With MACE-MPA-0 (machine-learned potential), we obtain for Cu$_2$NiSn (#63) a frequency of the lowest Γ-point optical mode (negative values denote imaginary frequencies) of 71.64 1/cm.

Calculations on InGaS2 (P63mc) with PET-MAD-S 1.6+D3(BJ) (machine-learned potential) yield a frequency of the lowest Γ-point optical mode (negative values denote imaginary frequencies) of 23.09 1/cm.

Calculations on ordered In$_{0.6}$Al$_{0.4}$As$_{0.8}$Sb$_{0.2}$ (#8) with PET-OMat-S (machine-learned potential) yield a frequency of the lowest Γ-point optical mode (negative values denote imaginary frequencies) of 48.46 1/cm.

With PET-OMat-S (machine-learned potential), we obtain for Mo$_2$Co$_2$NiSi$_4$ (#156) a frequency of the lowest Γ-point optical mode (negative values denote imaginary frequencies) of 63.37 1/cm.

Calculations on ZnGeN$_2$ (#160) with GGA-PBE yield a frequency of the lowest Γ-point optical mode (negative values denote imaginary frequencies) of 121.0 1/cm.

With GGA-PBEsol, we obtain for HfZr$_2$CN$_2$ (#164) a frequency of the lowest Γ-point optical mode (negative values denote imaginary frequencies) of 116.0 1/cm.

Calculations on TiMoC (#156) with GGA-PBE yield a frequency of the lowest Γ-point optical mode (negative values denote imaginary frequencies) of 171.7 1/cm.

With GGA-PBE, we obtain for MoSiC2 (R3m) a frequency of the lowest Γ-point optical mode (negative values denote imaginary frequencies) of 138.7 1/cm.

With PET-MAD-S 1.6 (machine-learned potential), we obtain for In$_2$CS (#156) a frequency of the lowest Γ-point optical mode (negative values denote imaginary frequencies) of 71.56 1/cm.

With GGA-PBEsol, we obtain for ordered Ga$_{0.2}$Al$_{0.8}$As$_{0.6}$Sb$_{0.4}$ (#160) a frequency of the lowest Γ-point optical mode (negative values denote imaginary frequencies) of 38.52 1/cm.

Calculations on ordered Si$_{1.5}$Ge$_{0.5}$C (#119) with SevenNet-l3i5 (machine-learned potential) (remark: doubtful: it relaxed to a cell whose proportions differ from the given one's by over 8%) yield a frequency of the lowest Γ-point optical mode (negative values denote imaginary frequencies) of 113.0 1/cm.

With GGA-PBEsol, we obtain for CuGaSSe (#9) a frequency of the lowest Γ-point optical mode (negative values denote imaginary frequencies) of 71.71 1/cm.

With SevenNet-l3i5 (machine-learned potential), we obtain for MnFe2 (P-3m1) a frequency of the lowest Γ-point optical mode (negative values denote imaginary frequencies) of 114.4 1/cm.

With EAM (force field), we obtain for CoNi$_2$Cu$_2$ (#139) a frequency of the lowest Γ-point optical mode (negative values denote imaginary frequencies) of 117.3 1/cm.

With PET-MAD-S 1.6+D3(BJ) (machine-learned potential), we obtain for NbMoReS$_6$ (#8) a frequency of the lowest Γ-point optical mode (negative values denote imaginary frequencies) of 109.0 1/cm.

Calculations on Hf$_2$RuNi (#123) with PET-OMat-S (machine-learned potential) yield a frequency of the lowest Γ-point optical mode (negative values denote imaginary frequencies) of 78.22 1/cm.

Calculations on CaZrCo$_4$Si$_4$ (#12) with MACE-MPA-0 (machine-learned potential) yield a frequency of the lowest Γ-point optical mode (negative values denote imaginary frequencies) of 110.8 1/cm.

With PET-OMat-S+D3(BJ) (machine-learned potential), we obtain for K$_5$Sr$_2$As$_3$ (#139) a frequency of the lowest Γ-point optical mode (negative values denote imaginary frequencies) of 39.31 1/cm.

With MACE-MPA-0 (machine-learned potential), we obtain for CoCu$_3$ (#166) a frequency of the lowest Γ-point optical mode (negative values denote imaginary frequencies) of 79.36 1/cm.

Calculations on W$_2$MoN$_3$ (#8) with PET-MAD-S 1.6 (machine-learned potential) yield a frequency of the lowest Γ-point optical mode (negative values denote imaginary frequencies) of 117.6 1/cm.

Calculations on MnRuP$_2$ (#11) with GGA-PBEsol yield a frequency of the lowest Γ-point optical mode (negative values denote imaginary frequencies) of 117.6 1/cm.

Calculations on PdBiSb (#2) with PET-OMat-S (machine-learned potential) yield a frequency of the lowest Γ-point optical mode (negative values denote imaginary frequencies) of 51.70 1/cm.

With EAM (force field), we obtain for CuAl5 (P2/m) a frequency of the lowest Γ-point optical mode (negative values denote imaginary frequencies) of 129.9 1/cm.

With PET-OMAD-S (machine-learned potential), we obtain for ordered CdS$_{0.4}$Se$_{0.4}$Te$_{0.2}$ (#44) a frequency of the lowest Γ-point optical mode (negative values denote imaginary frequencies) of 30.08 1/cm.

With PET-OMAD-S (machine-learned potential), we obtain for AgCu2Sn (P-6m2) a frequency of the lowest Γ-point optical mode (negative values denote imaginary frequencies) of 96.25 1/cm.

With PET-MAD-S 1.6+D3(BJ) (machine-learned potential), we obtain for WAsBr (#186) a frequency of the lowest Γ-point optical mode (negative values denote imaginary frequencies) of 12.67 1/cm.

Calculations on PdAuSn$_8$ (#21) with GGA-PBE yield a frequency of the lowest Γ-point optical mode (negative values denote imaginary frequencies) of 36.14 1/cm.

With PET-MAD-S 1.6 (machine-learned potential), we obtain for W$_2$MoSi$_6$ (#12) a frequency of the lowest Γ-point optical mode (negative values denote imaginary frequencies) of 166.4 1/cm.

Calculations on AuCuSn$_8$ (#21) with GGA-PBE yield a frequency of the lowest Γ-point optical mode (negative values denote imaginary frequencies) of 29.62 1/cm.

With GGA-PBEsol, we obtain for In2Ga2As3Sb (Cm) a frequency of the lowest Γ-point optical mode (negative values denote imaginary frequencies) of 33.87 1/cm.

Calculations on Rh$_2$Cu$_3$Al$_5$ (#8) with MACE-MPA-0 (machine-learned potential) yield a frequency of the lowest Γ-point optical mode (negative values denote imaginary frequencies) of 87.80 1/cm.

With PET-OMat-S (machine-learned potential), we obtain for InAuNiSn (#156) a frequency of the lowest Γ-point optical mode (negative values denote imaginary frequencies) of 91.51 1/cm.